Calculated properties

Calculations on Mo2 Sn1 V3 (Cmmm, No. 65) with AM05 (remark: doubtful: it includes the strain energy of another functional's geometry) yield a mixing enthalpy with respect to Cmmm Mo5Sn and Cmmm V5Sn of -103.8 meV per atom. Calculations on a magnesium atom occupying a titanium lattice site (Mg_Ti) (site 2 of 4) in Al6 Cu1 Ti7 (P2/m, No. 10) (1/14 substitution) with DFT (LDA) yield a density of states within about 0.4 eV of the Fermi energy of 0.887 states/eV per atom. Calculations on a neutral Cu-on-Pd antisite in PdCuAl2 (P4/mmm) (32-atom cell, from the pure elements) with AM05 (remark: doubtful: it includes the strain energy of another functional's geometry) yield a formation energy of 1.50 eV. Calculations on a neutral vacant mercury site (Va_Hg) (next to 1 Se and 3 Te) in Cd2 Hg4 Se3 Te3 (Cm, No. 8) (vs. pure elements, 36 atoms/cell) with PET-MAD-S 1.6 (machine-learned potential) yield a formation energy of 1.54 eV.